{"compound": "calcium gallium oxide CaGa2O4", "space_group": "#33", "method": "DFT-LDA", "remark": "of the electrons alone, at long wavelengths", "refractive index": 1.89, "birefringence": 0.0483, "experiment": "CaGa2O4 (phase not stated): refractive index = 1.751 (at 589 nm, least principal value)"}
{"compound": "barium dysprosium copper oxide BaDy2CuO5", "space_group": "#62", "method": "revPBE+D3", "remark": "of the electrons alone, at long wavelengths", "refractive index": 2.53, "birefringence": 0.496}
{"compound": "rock-salt AgBr", "space_group": "Fm-3m", "method": "GGA-PBE", "remark": "of the electrons alone, at long wavelengths", "refractive index": 2.43, "birefringence": 0.000, "experiment": "refractive index = 2.253 (bromargyrite (halite type), at 589 nm)"}
{"compound": "scandium fluoride ScF3", "space_group": "#221", "system": "r2SCAN-D4 optimized structure", "method": "r²SCAN", "remark": "of the electrons alone, at long wavelengths", "refractive index": 1.46, "birefringence": 0.000, "experiment": "refractive index = 1.401 (at 589 nm, only one index listed)"}
{"compound": "strontium aluminum niobium oxide Sr2AlNbO6", "space_group": "#225", "method": "GGA-PBE", "remark": "of the electrons alone, at long wavelengths", "refractive index": 2.14, "birefringence": 0.000}
{"compound": "barium titanium oxide BaTi5O11", "space_group": "#14", "method": "RPBE", "remark": "of the electrons alone, at long wavelengths", "refractive index": 2.38, "birefringence": 0.0523}
{"compound": "PrAlO3", "space_group": "R-3c", "method": "PBE0", "remark": "of the electrons alone, at long wavelengths", "refractive index": 2.02, "birefringence": 0.0208}
{"compound": "LaPO4", "space_group": "P21/c", "method": "PBE+D3", "remark": "of the electrons alone, at long wavelengths", "refractive index": 1.89, "birefringence": 0.0645, "experiment": "refractive index = 1.787 (monazite, at 589 nm, middle principal value)"}
{"compound": "double perovskite Ca2AlTaO6", "system": "geometry: r2SCAN-rVV10", "method": "r²SCAN", "remark": "of the electrons alone, at long wavelengths", "refractive index": 2.00, "birefringence": 0.0145}
{"compound": "columbite CoNb2O6", "method": "revPBE+D3", "remark": "D3 may have made this false; of the electrons alone, at long wavelengths", "refractive index": 2.74, "birefringence": 0.218}
{"compound": "Bi4Ge3O12", "space_group": "I-43d", "method": "GGA-PBE", "remark": "of the electrons alone, at long wavelengths", "refractive index": 2.13, "birefringence": 0.000, "experiment": "refractive index = 2.15 (298 K)"}
{"compound": "brucite Mg(OH)2", "method": "DFT-LDA", "remark": "of the electrons alone, at long wavelengths", "refractive index": 1.67, "birefringence": 0.00875, "experiment": "refractive index = 1.57 (brucite, at 589 nm, single listed value), size of the birefringence = 0.02 (brucite, at 589 nm, uniaxial positive)"}
{"compound": "thenardite (Na2SO4)", "space_group": "Fddd", "method": "DFT-LDA", "remark": "of the electrons alone, at long wavelengths", "refractive index": 1.53, "birefringence": 0.0170, "experiment": "refractive index = 1.48 (thenardite, at 589 nm, mean index), size of the birefringence = 0.013 (thenardite)"}
{"compound": "tetragonal AgGaS2", "system": "geometry: r2SCAN", "method": "r²SCAN with independent particles and G0W0's gap, at long wavelengths", "refractive index": 2.41, "experiment": "refractive index = 2.4 (chalcopyrite, mid-infrared)"}
{"compound": "rocksalt BaS", "space_group": "#225", "method": "r²SCAN+rVV10", "remark": "of the electrons alone, at long wavelengths", "refractive index": 2.10, "birefringence": 0.000, "experiment": "refractive index = 2.155 (B1, rock salt, at 589 nm)"}
{"compound": "potassium vanadium oxide KVO3", "space_group": "#57", "method": "PBE+U", "remark": "of the electrons alone, at long wavelengths", "refractive index": 1.77, "birefringence": 0.137, "experiment": "refractive index = 1.842 (at 589 nm, middle principal value), size of the birefringence = 0.142"}